C-type yttrium oxide, vanadium incorporated on the Y sublattice, at the Y site with 6 O neighbors (average distance 2.28 Å), spin moment 1 μB in the +1 charge state and 2 μB in the 0 charge state by DD-r²SCAN (remark: a real capture probably passes through an excited state; the carrier changes its orbital on the way; the host also self-traps holes; such barriers missed their lab check, and real ones can be far lower) -> Marcus capture barrier (hole capture at charge 0) 0.54 eV
diamond cubic silicon (#227), Au at a substitutional site complexed with Te at a substitutional site (Au_Si–Te_Si), charge 0, spin 1/2, about Cs symmetry, nucleus: Si with 4 Si at 2.36 to 2.37 Å, 3.81 Å from the atom with the most spin, mean of 2 alike by r²SCAN on HSE06 geometries (remark: the isotropic part lacks core polarization) -> isotropic ²⁹Si hyperfine coupling a -22.9 MHz, axial ²⁹Si hyperfine coupling b (A∥ = a + 2b) -3.64 MHz
Ir(111) with a quarter monolayer of O adsorbed at fcc hollows in a (2×2) pattern, In atom (bonded to 3 Cl, and to 3 Ir of the surface) of intact adsorbed InCl3, adsorbate coverage of 0.98 per nm² by r²SCAN ΔSCF on r²SCAN+rVV10 geometries (remark: not checked against measurements; partly dissociated, with a bond stretched by over 18%) -> core-level In 3d5/2 binding-energy shift (relative to In bonded to 3 Cl in gaseous InCl3, after adding the adsorbate-free surface's work function) -3.43 eV, initial-state part of the In 3d5/2 shift (relative to In bonded to 3 Cl in gaseous InCl3, after adding the adsorbate-free surface's work function) -0.52 eV, final-state (screening) part of the In 3d5/2 shift (relative to In bonded to 3 Cl in gaseous InCl3, after adding the adsorbate-free surface's work function) -2.91 eV
one-SH-one-H-per-dimer Ge(100)-(2×1) with all SH on the same side of the row, etch step (*Ge)2(*GeH)Ge(SH) + HCl(g) → (*Ge)(*GeH)GeCl(SH) + *GeH (HCl breaking the Ge-Ge back bond), the site Ge atom begins bonded to S at 2.26 Å and to Ge at 2.45, 2.46, 2.50 Å, 1.28 nm² lateral cell by transition-state theory on ωB97M-V//r²SCAN+rVV10 (remark: r2SCAN+rVV10 missed its lab check on barriers; a lower path may exist) -> log10 of the rate of crossing the barrier in s⁻¹ (from the gas at 1 Torr, per free site, 25 °C) -17.4, log10 of the rate of crossing the barrier in s⁻¹ (from the gas at 1 Torr, per free site, 250 °C) -8.8, log10 of the rate of crossing the barrier in s⁻¹ (from the gas at 1 Torr, per free site, 600 °C) -4.0, log10 of the rate constant of crossing the barrier in s⁻¹ (from the adsorbed state, 25 °C) -10.9, log10 of the rate constant of crossing the barrier in s⁻¹ (from the adsorbed state, 250 °C) -0.7